Ca2CuSe3 in No. 156 / PET-MAD, harmonic, on a structure that the potential relaxed and DFT didn't / MLIP-predicted lowest ω_opt(Γ) (< 0 if imaginary) -8 cm⁻¹ / ω_max(Γ) (MLIP, no LO-TO splitting) 287 cm⁻¹ / lowest phonon frequency at cell-doubling wavevectors from a machine-learning potential (negative if imaginary) -8 cm⁻¹ / phonon ω_max (MLIP) 287 cm⁻¹
SnMo2O5 in No. 14 / PET-MAD, harmonic, on a structure that the potential relaxed and DFT didn't / MLIP-predicted lowest ω_opt(Γ) (< 0 if imaginary) 48 cm⁻¹ / ω_max(Γ) (MLIP, no LO-TO splitting) 670 cm⁻¹ / lowest phonon frequency at cell-doubling wavevectors from a machine-learning potential (negative if imaginary) 16 cm⁻¹ / most negative phonon frequency (MLIP, 0 if no imaginary modes) 0 cm⁻¹ / phonon ω_max (MLIP) 691 cm⁻¹ / MLIP-predicted mean phonon wavenumber 333 cm⁻¹
NbGe3 in No. 2 / PET-MAD, harmonic, on a structure that the potential relaxed and DFT didn't / MLIP-predicted lowest ω_opt(Γ) (< 0 if imaginary) 19 cm⁻¹ / ω_max(Γ) (MLIP, no LO-TO splitting) 284 cm⁻¹ / lowest phonon frequency at cell-doubling wavevectors from a machine-learning potential (negative if imaginary) 8 cm⁻¹ / most negative phonon frequency (MLIP, 0 if no imaginary modes) 0 cm⁻¹ / phonon ω_max (MLIP) 284 cm⁻¹ / MLIP-predicted mean phonon wavenumber 174 cm⁻¹
Mg2SnPBr3 in No. 164 / PET-MAD, harmonic, on a structure that the potential relaxed and DFT didn't / MLIP-predicted lowest ω_opt(Γ) (< 0 if imaginary) 9 cm⁻¹ / ω_max(Γ) (MLIP, no LO-TO splitting) 341 cm⁻¹ / lowest phonon frequency at cell-doubling wavevectors from a machine-learning potential (negative if imaginary) 5 cm⁻¹ / most negative phonon frequency (MLIP, 0 if no imaginary modes) 0 cm⁻¹ / phonon ω_max (MLIP) 341 cm⁻¹ / MLIP-predicted mean phonon wavenumber 151 cm⁻¹
LaYMo2N6 in No. 15 / PET-MAD, harmonic, on a structure that the potential relaxed and DFT didn't / MLIP-predicted lowest ω_opt(Γ) (< 0 if imaginary) 55 cm⁻¹ / ω_max(Γ) (MLIP, no LO-TO splitting) 945 cm⁻¹ / lowest phonon frequency at cell-doubling wavevectors from a machine-learning potential (negative if imaginary) 47 cm⁻¹ / most negative phonon frequency (MLIP, 0 if no imaginary modes) 0 cm⁻¹ / phonon ω_max (MLIP) 959 cm⁻¹ / MLIP-predicted mean phonon wavenumber 365 cm⁻¹
BaTiP2 in No. 129 / PET-MAD, harmonic, on a structure that the potential relaxed and DFT didn't / MLIP-predicted lowest ω_opt(Γ) (< 0 if imaginary) 60 cm⁻¹ / ω_max(Γ) (MLIP, no LO-TO splitting) 454 cm⁻¹ / lowest phonon frequency at cell-doubling wavevectors from a machine-learning potential (negative if imaginary) 34 cm⁻¹ / most negative phonon frequency (MLIP, 0 if no imaginary modes) 0 cm⁻¹ / phonon ω_max (MLIP) 454 cm⁻¹ / MLIP-predicted mean phonon wavenumber 201 cm⁻¹
AgSbS2 in No. 15 / a learned potential, harmonic, on a structure that the potential relaxed and DFT didn't / MLIP-predicted lowest ω_opt(Γ) (< 0 if imaginary) 39 cm⁻¹ / ω_max(Γ) (MLIP, no LO-TO splitting) 309 cm⁻¹ / lowest phonon frequency at cell-doubling wavevectors from a machine-learning potential (negative if imaginary) -57 cm⁻¹ / most negative phonon frequency (MLIP, 0 if no imaginary modes) -57 cm⁻¹ / phonon ω_max (MLIP) 344 cm⁻¹
Ir2VO7 in P21/c / PET-MAD, harmonic, on a structure that the potential relaxed and DFT didn't / MLIP-predicted lowest ω_opt(Γ) (< 0 if imaginary) 44 cm⁻¹ / ω_max(Γ) (MLIP, no LO-TO splitting) 866 cm⁻¹ / lowest phonon frequency at cell-doubling wavevectors from a machine-learning potential (negative if imaginary) 24 cm⁻¹ / most negative phonon frequency (MLIP, 0 if no imaginary modes) 0 cm⁻¹ / phonon ω_max (MLIP) 886 cm⁻¹ / MLIP-predicted mean phonon wavenumber 407 cm⁻¹
Cu3AlAs2 in Amm2 / PET-MAD, harmonic, on a structure that the potential relaxed and DFT didn't / MLIP-predicted lowest ω_opt(Γ) (< 0 if imaginary) -71 cm⁻¹ / ω_max(Γ) (MLIP, no LO-TO splitting) 423 cm⁻¹ / lowest phonon frequency at cell-doubling wavevectors from a machine-learning potential (negative if imaginary) -71 cm⁻¹ / most negative phonon frequency (MLIP, 0 if no imaginary modes) -71 cm⁻¹ / phonon ω_max (MLIP) 423 cm⁻¹
Nb3Rh2As2 in No. 11 / PET-MAD, harmonic, on a structure that the potential relaxed and DFT didn't / MLIP-predicted lowest ω_opt(Γ) (< 0 if imaginary) 85 cm⁻¹ / ω_max(Γ) (MLIP, no LO-TO splitting) 295 cm⁻¹ / lowest phonon frequency at cell-doubling wavevectors from a machine-learning potential (negative if imaginary) 50 cm⁻¹ / most negative phonon frequency (MLIP, 0 if no imaginary modes) 0 cm⁻¹ / phonon ω_max (MLIP) 297 cm⁻¹ / MLIP-predicted mean phonon wavenumber 173 cm⁻¹
BaSrTiF6 in No. 4 / PET-OMat, harmonic, on a structure that the potential relaxed and DFT didn't / MLIP-predicted lowest ω_opt(Γ) (< 0 if imaginary) -37 cm⁻¹ / ω_max(Γ) (MLIP, no LO-TO splitting) 420 cm⁻¹ / lowest phonon frequency at cell-doubling wavevectors from a machine-learning potential (negative if imaginary) -40 cm⁻¹ / most negative phonon frequency (MLIP, 0 if no imaginary modes) -40 cm⁻¹ / phonon ω_max (MLIP) 420 cm⁻¹
Lu2B4O9 in P-1 / a learned potential, harmonic, on a structure that the potential relaxed and DFT didn't / MLIP-predicted lowest ω_opt(Γ) (< 0 if imaginary) 95 cm⁻¹ / ω_max(Γ) (MLIP, no LO-TO splitting) 1406 cm⁻¹ / lowest phonon frequency at cell-doubling wavevectors from a machine-learning potential (negative if imaginary) 67 cm⁻¹ / most negative phonon frequency (MLIP, 0 if no imaginary modes) 0 cm⁻¹ / phonon ω_max (MLIP) 1448 cm⁻¹ / MLIP-predicted mean phonon wavenumber 598 cm⁻¹
Bi4O2(SO4)S3 in P-1 / a learned potential, harmonic, on a structure that the potential relaxed and DFT didn't / MLIP-predicted lowest ω_opt(Γ) (< 0 if imaginary) 16 cm⁻¹ / ω_max(Γ) (MLIP, no LO-TO splitting) 1170 cm⁻¹ / lowest phonon frequency at cell-doubling wavevectors from a machine-learning potential (negative if imaginary) -35 cm⁻¹ / most negative phonon frequency (MLIP, 0 if no imaginary modes) -35 cm⁻¹ / phonon ω_max (MLIP) 1172 cm⁻¹
Mg3IrO5 in Pmn21 / PET-OMat, harmonic, on a structure that the potential relaxed and DFT didn't / MLIP-predicted lowest ω_opt(Γ) (< 0 if imaginary) 23 cm⁻¹ / ω_max(Γ) (MLIP, no LO-TO splitting) 741 cm⁻¹ / lowest phonon frequency at cell-doubling wavevectors from a machine-learning potential (negative if imaginary) 9 cm⁻¹ / most negative phonon frequency (MLIP, 0 if no imaginary modes) 0 cm⁻¹ / phonon ω_max (MLIP) 741 cm⁻¹ / MLIP-predicted mean phonon wavenumber 380 cm⁻¹
PtAlNbO6 in No. 60 / PET-MAD, harmonic, on a structure that the potential relaxed and DFT didn't / MLIP-predicted lowest ω_opt(Γ) (< 0 if imaginary) 71 cm⁻¹ / ω_max(Γ) (MLIP, no LO-TO splitting) 838 cm⁻¹ / lowest phonon frequency at cell-doubling wavevectors from a machine-learning potential (negative if imaginary) 37 cm⁻¹ / most negative phonon frequency (MLIP, 0 if no imaginary modes) 0 cm⁻¹ / phonon ω_max (MLIP) 846 cm⁻¹ / MLIP-predicted mean phonon wavenumber 421 cm⁻¹
ErZrSbO5 in No. 13 / PET-OMat, harmonic, on a structure that the potential relaxed and DFT didn't / MLIP-predicted lowest ω_opt(Γ) (< 0 if imaginary) 10 cm⁻¹ / ω_max(Γ) (MLIP, no LO-TO splitting) 697 cm⁻¹ / lowest phonon frequency at cell-doubling wavevectors from a machine-learning potential (negative if imaginary) -9 cm⁻¹ / phonon ω_max (MLIP) 715 cm⁻¹
Mg3Sb2As4 in No. 8 / PET-MAD, harmonic, on a structure that the potential relaxed and DFT didn't / MLIP-predicted lowest ω_opt(Γ) (< 0 if imaginary) 8 cm⁻¹ / ω_max(Γ) (MLIP, no LO-TO splitting) 312 cm⁻¹ / lowest phonon frequency at cell-doubling wavevectors from a machine-learning potential (negative if imaginary) 3 cm⁻¹ / most negative phonon frequency (MLIP, 0 if no imaginary modes) 0 cm⁻¹ / phonon ω_max (MLIP) 363 cm⁻¹ / MLIP-predicted mean phonon wavenumber 161 cm⁻¹
SrInO2(NO2) in No. 2 / PET-MAD, harmonic, on a structure that the potential relaxed and DFT didn't / MLIP-predicted lowest ω_opt(Γ) (< 0 if imaginary) 32 cm⁻¹ / ω_max(Γ) (MLIP, no LO-TO splitting) 1388 cm⁻¹ / lowest phonon frequency at cell-doubling wavevectors from a machine-learning potential (negative if imaginary) 20 cm⁻¹ / most negative phonon frequency (MLIP, 0 if no imaginary modes) 0 cm⁻¹ / phonon ω_max (MLIP) 1393 cm⁻¹ / MLIP-predicted mean phonon wavenumber 374 cm⁻¹
CuCo2Se3 in C2/m / PET-OMat, harmonic, on a structure that the potential relaxed and DFT didn't / MLIP-predicted lowest ω_opt(Γ) (< 0 if imaginary) 11 cm⁻¹ / ω_max(Γ) (MLIP, no LO-TO splitting) 261 cm⁻¹ / lowest phonon frequency at cell-doubling wavevectors from a machine-learning potential (negative if imaginary) 5 cm⁻¹ / most negative phonon frequency (MLIP, 0 if no imaginary modes) 0 cm⁻¹ / phonon ω_max (MLIP) 261 cm⁻¹ / MLIP-predicted mean phonon wavenumber 155 cm⁻¹
Sr3VO5 in No. 130 / PET-OMat, harmonic, on a structure that the potential relaxed and DFT didn't / MLIP-predicted lowest ω_opt(Γ) (< 0 if imaginary) 42 cm⁻¹ / ω_max(Γ) (MLIP, no LO-TO splitting) 794 cm⁻¹ / lowest phonon frequency at cell-doubling wavevectors from a machine-learning potential (negative if imaginary) 37 cm⁻¹ / most negative phonon frequency (MLIP, 0 if no imaginary modes) 0 cm⁻¹ / phonon ω_max (MLIP) 794 cm⁻¹ / MLIP-predicted mean phonon wavenumber 267 cm⁻¹
CuAuCrO5 in No. 67 / PET-OMat, harmonic, on a structure that the potential relaxed and DFT didn't / MLIP-predicted lowest ω_opt(Γ) (< 0 if imaginary) 69 cm⁻¹ / ω_max(Γ) (MLIP, no LO-TO splitting) 936 cm⁻¹ / lowest phonon frequency at cell-doubling wavevectors from a machine-learning potential (negative if imaginary) 23 cm⁻¹ / most negative phonon frequency (MLIP, 0 if no imaginary modes) 0 cm⁻¹ / phonon ω_max (MLIP) 950 cm⁻¹ / MLIP-predicted mean phonon wavenumber 362 cm⁻¹
Mg3SnP2Se2 in No. 26 / PET-MAD, harmonic, on a structure that the potential relaxed and DFT didn't / MLIP-predicted lowest ω_opt(Γ) (< 0 if imaginary) 42 cm⁻¹ / ω_max(Γ) (MLIP, no LO-TO splitting) 371 cm⁻¹ / lowest phonon frequency at cell-doubling wavevectors from a machine-learning potential (negative if imaginary) 23 cm⁻¹ / most negative phonon frequency (MLIP, 0 if no imaginary modes) 0 cm⁻¹ / phonon ω_max (MLIP) 377 cm⁻¹ / MLIP-predicted mean phonon wavenumber 209 cm⁻¹
Sc2Mg3Co3 in No. 166 / PET-OMat, harmonic, on a structure that the potential relaxed and DFT didn't / MLIP-predicted lowest ω_opt(Γ) (< 0 if imaginary) 14 cm⁻¹ / ω_max(Γ) (MLIP, no LO-TO splitting) 301 cm⁻¹ / lowest phonon frequency at cell-doubling wavevectors from a machine-learning potential (negative if imaginary) 5 cm⁻¹ / most negative phonon frequency (MLIP, 0 if no imaginary modes) 0 cm⁻¹ / phonon ω_max (MLIP) 312 cm⁻¹ / MLIP-predicted mean phonon wavenumber 182 cm⁻¹
Zn3InN3 in No. 115 / PET-MAD, harmonic, on a structure that the potential relaxed and DFT didn't / MLIP-predicted lowest ω_opt(Γ) (< 0 if imaginary) 22 cm⁻¹ / ω_max(Γ) (MLIP, no LO-TO splitting) 682 cm⁻¹ / lowest phonon frequency at cell-doubling wavevectors from a machine-learning potential (negative if imaginary) 19 cm⁻¹ / most negative phonon frequency (MLIP, 0 if no imaginary modes) 0 cm⁻¹ / phonon ω_max (MLIP) 687 cm⁻¹ / MLIP-predicted mean phonon wavenumber 297 cm⁻¹
Mg3O2Se in No. 123 / PET-MAD, harmonic, on a structure that the potential relaxed and DFT didn't / MLIP-predicted lowest ω_opt(Γ) (< 0 if imaginary) 16 cm⁻¹ / ω_max(Γ) (MLIP, no LO-TO splitting) 664 cm⁻¹ / lowest phonon frequency at cell-doubling wavevectors from a machine-learning potential (negative if imaginary) 9 cm⁻¹ / most negative phonon frequency (MLIP, 0 if no imaginary modes) 0 cm⁻¹ / phonon ω_max (MLIP) 664 cm⁻¹ / MLIP-predicted mean phonon wavenumber 322 cm⁻¹
AlSiNSeF2 in No. 9 / PET-MAD, harmonic, on a structure that the potential relaxed and DFT didn't / MLIP-predicted lowest ω_opt(Γ) (< 0 if imaginary) 33 cm⁻¹ / ω_max(Γ) (MLIP, no LO-TO splitting) 978 cm⁻¹ / lowest phonon frequency at cell-doubling wavevectors from a machine-learning potential (negative if imaginary) 9 cm⁻¹ / most negative phonon frequency (MLIP, 0 if no imaginary modes) 0 cm⁻¹ / MLIP-predicted mean phonon wavenumber 392 cm⁻¹ / upper-to-lower edge frequency ratio of the lowest phonon band gap (machine-learning potential, 1 if no gap) 1.26
Sr2Al2O5 in Cc / PET-MAD, harmonic, on a structure that the potential relaxed and DFT didn't / MLIP-predicted lowest ω_opt(Γ) (< 0 if imaginary) 81 cm⁻¹ / ω_max(Γ) (MLIP, no LO-TO splitting) 903 cm⁻¹ / lowest phonon frequency at cell-doubling wavevectors from a machine-learning potential (negative if imaginary) 64 cm⁻¹ / most negative phonon frequency (MLIP, 0 if no imaginary modes) 0 cm⁻¹ / phonon ω_max (MLIP) 939 cm⁻¹ / MLIP-predicted mean phonon wavenumber 378 cm⁻¹
InGa3S6 in No. 162 / PET-MAD, harmonic, on a structure that the potential relaxed and DFT didn't / MLIP-predicted lowest ω_opt(Γ) (< 0 if imaginary) 40 cm⁻¹ / ω_max(Γ) (MLIP, no LO-TO splitting) 444 cm⁻¹ / lowest phonon frequency at cell-doubling wavevectors from a machine-learning potential (negative if imaginary) 15 cm⁻¹ / most negative phonon frequency (MLIP, 0 if no imaginary modes) 0 cm⁻¹ / phonon ω_max (MLIP) 451 cm⁻¹ / MLIP-predicted mean phonon wavenumber 214 cm⁻¹
Au4Bi2S in No. 6 / PET-MAD, harmonic, on a structure that the potential relaxed and DFT didn't / MLIP-predicted lowest ω_opt(Γ) (< 0 if imaginary) -5 cm⁻¹ / ω_max(Γ) (MLIP, no LO-TO splitting) 270 cm⁻¹ / lowest phonon frequency at cell-doubling wavevectors from a machine-learning potential (negative if imaginary) -5 cm⁻¹ / phonon ω_max (MLIP) 270 cm⁻¹
SrCa4Si2 in No. 139 / PET-OMat, harmonic, on a structure that the potential relaxed and DFT didn't / MLIP-predicted lowest ω_opt(Γ) (< 0 if imaginary) -29 cm⁻¹ / ω_max(Γ) (MLIP, no LO-TO splitting) 271 cm⁻¹ / lowest phonon frequency at cell-doubling wavevectors from a machine-learning potential (negative if imaginary) -56 cm⁻¹ / most negative phonon frequency (MLIP, 0 if no imaginary modes) -56 cm⁻¹ / phonon ω_max (MLIP) 271 cm⁻¹
Y5C3P in Pbam / PET-MAD, harmonic, on a structure that the potential relaxed and DFT didn't / MLIP-predicted lowest ω_opt(Γ) (< 0 if imaginary) 56 cm⁻¹ / ω_max(Γ) (MLIP, no LO-TO splitting) 544 cm⁻¹ / lowest phonon frequency at cell-doubling wavevectors from a machine-learning potential (negative if imaginary) 33 cm⁻¹ / most negative phonon frequency (MLIP, 0 if no imaginary modes) 0 cm⁻¹ / phonon ω_max (MLIP) 544 cm⁻¹ / MLIP-predicted mean phonon wavenumber 236 cm⁻¹
BaCa2O3 in No. 51 / PET-MAD, harmonic, on a structure that the potential relaxed and DFT didn't / MLIP-predicted lowest ω_opt(Γ) (< 0 if imaginary) 14 cm⁻¹ / ω_max(Γ) (MLIP, no LO-TO splitting) 567 cm⁻¹ / lowest phonon frequency at cell-doubling wavevectors from a machine-learning potential (negative if imaginary) 7 cm⁻¹ / most negative phonon frequency (MLIP, 0 if no imaginary modes) 0 cm⁻¹ / phonon ω_max (MLIP) 570 cm⁻¹ / MLIP-predicted mean phonon wavenumber 248 cm⁻¹